crystal	symmetry	system	method	remark	result
RuCoCuAl	F-43m	(110) surface, 4.1 Å film	DFT (PBEsol)	-	workfunction 4.62 eV
orthorhombic MgCuSb	Cmc2₁	Bi on the Sb site (BiSb), 1 in 8	TASK	-	DOS near EF (about ±0.4 eV) 0.049 states/eV per atom
tetragonal ScFeSi	P4/nmm	neutral Sc monovacancy (VSc), 24-atom cell	r2SCAN meta-GGA	-	mean outward displacement of first-shell atoms from the defect site -0.005 Å; maximum atomic displacement in the host lattice 0.084 Å
(100) tetragonal Cs₂IrCl₄Br₂ surface	I4/mmm	14.8 Å film	HSE06 hybrid DFT	doubtful: the cells may be in different spin or electronic states, so their differences needn't come from the stated change	VBM depth below vacuum 7.07 eV
Sr2Te3Se3	Cm	-	r²SCAN+rVV10	-	median optical excitation energy 3.030 eV; E_mix (ref. SrTe₃ and SrSe₃, both P4̄21m) -43.95 meV per atom
orthorhombic YScPd₂	Immm	-	r2SCAN meta-GGA	-	DOS near EF (about ±0.4 eV) 0.628 states/eV per atom
monoclinic SrCa₂In₂As₄	C2/m	-	MS1	doubtful: it includes the strain energy of another functional's geometry	E_f -0.84 eV atom⁻¹
CsIF	I4/mmm	(110) surface, 9.3 Å film	HSE06 hybrid DFT	-	avg. NN distance rNN 2.721 Å; separation of the film's two opposite outermost atomic planes 6.729 Å; shortest interatomic distance d_min 2.610 Å
(112̄0) rhombohedral ordered In₀.₅Ga₀.₅S₀.₂₅Te₀.₇₅ surface	R3m	10.4 Å film	DFT (PBEsol)	-	workfunction 4.48 eV
tetragonal BeZnGe₂As₄	I4̄	-	SOGGA	-	calculated bandgap 0.56 eV
orthorhombic ordered GaP₀.₅As₀.₅	Pmc2₁	-	MACE-MPA-0 (machine-learned potential)	-	Debye temperature from elastic constants 346.8 K
Mg2YPd5	I4/mmm	Pb substituting for Mg, 1 in 8	GAM	doubtful: it includes the strain energy of another functional's geometry	substitutional energy 1.03 eV
tetragonal ordered Hf₀.₅Ti₀.₅IrCoZn	P4̄m2	neutral Zn-on-Hf antisite (ZnHf), 32-atom cell	optB88-vdW	doubtful: the average over energy may be far from the value at the Fermi level itself, and can even change the other way	DOS near EF (about ±0.4 eV) 0.409 states/eV per atom
rhombohedral Sb₂SSe₂	R3m	2D slab, 3 layers	DFT-LDA	doubtful	VBM depth below vacuum 5.98 eV
monoclinic Rb₃FeO₃	C2/m	Sn on the Fe site (SnFe), 1 in 6	DFT (PBEsol)	-	net spin magnetization integrated over the cell 4 μB; largest on-site spin moment 3.396 μB
monoclinic InGa₂AsSb₂	Cm	-	PET-OMat-S (machine-learned potential)	-	E_f -0.16 eV atom⁻¹